DFT results

Formula; Case; Method; Remark; ¹⁷O quadrupolar coupling constant C_Q [MHz]
a-InGaZnO₄ (low density, 5.24 g/cc); "O atom (bonded to 2 In and 1 Zn; 2.73 Å from the defect) at an O vacancy (charge 0; the missing O was bonded to 1 In, 2 Ga and 1 Zn; nearest metals Zn at 1.7 Å, Ga at 1.8 Å, Ga at 1.9 Å, In at 2.5 Å and Zn at 3.7 Å)"; LAK on r2SCAN geometries; "such values missed their lab check; a learned potential made the glass"; 3.99